First-principles data

r2SCAN run on amorphous In-Ga-Zn oxide (In:Ga:Zn = 3:1:1), In atom (bonded to 4 O; 3.89 Å from the defect) at interstitial H (charge -1; as a hydroxyl; nearest metals Zn at 2.4 Å, In at 2.6 Å, Ga at 2.6 Å, In at 2.7 Å and In at 2.9 Å) (remark: not checked against measurements; a learned potential made the glass; metals trap two of the electrons, and in HSE06 such forms are almost never as stable as charge +1; includes a lasting rearrangement of the glass; without the cell's charged background, about 0.2 eV higher per unit of positive charge; with the core hole its sign may differ) finished: initial-state In 1s binding-energy shift (relative to its element's mean in the defect-free film) = 0.10 eV, initial-state In 1s binding-energy shift (relative to the same atom without the defect) = -0.11 eV